| Crystal | Space group | Method | Heat of formation [eV per atom] | experiment |
|---|---|---|---|---|
| CaTl₅PbH | P4/nmm | r²SCAN | -0.2 | - |
| Ca₂NH | I4₁/amd | r2SCAN+D3 | -1.0 | - |
| KNbO2F2 | Cmc21 | r2SCAN+rVV10 | -3.1 | - |
| Cs₂MgGeSe₄ | I4̄2m | r2SCAN+rVV10 | -1.1 | - |
| Li₂BaPt₂ | P4/mmm | r²SCAN | -0.7 | - |
| NaBBr4 | Cmcm | r2SCAN+rVV10 | -0.9 | - |
| CsSrAu₄ | P6/mmm | r²SCAN | -0.6 | - |
| SrSn₂ | Imma | r²SCAN | -0.5 | - |
| wurtz-stannite Cu₂MgSiSe₄ | - | r²SCAN | -0.6 | - |
| TaI₅ | Pnma | rev-vdW-DF2 | -0.4 | TaI5 (phase not stated): formation enthalpy = -79.7 kcal/mol (298 K) |
| CsBaP | P4/nmm | r2SCAN+rVV10 | -0.9 | - |
| NaPdAg₆ | Fm3̄m | PBE | 0.0 | - |
| Sr₂(BN₂)(N₃) | R3̄m | r²SCAN | -0.8 | - |
| RbAgCd₃Te₄ | Cm | r2SCAN+rVV10 | -0.6 | - |
| MoAlB₄ | P6/mmm | r²SCAN | -0.2 | - |
| Rb6OSe2 | P-3m1 | HSE06+D3 | -1.2 | - |
| CaPtRh₂O₆ | C2/m | r²SCAN | -1.3 | - |
| Li2LaIn | Fm-3m | r²SCAN | -0.4 | - |
| AlPO4 | P21 | r²SCAN | -2.9 | AlPO4 (phase not stated): formation enthalpy = -2.9949 eV/atom (single crystal, 298 K) |
| PdBrCl | P2₁/c | r2SCAN+rVV10 | -0.5 | - |
| NP-LaPtSn | - | r²SCAN | -1.1 | - |
| BaCa2Au4 | Immm | PBE | -0.8 | - |
| RbLi3Cl4 | Pmmm | r2SCAN+rVV10 | -2.1 | - |
| BaPtCl₅ | P4̄m2 | r2SCAN+D3 | -1.6 | - |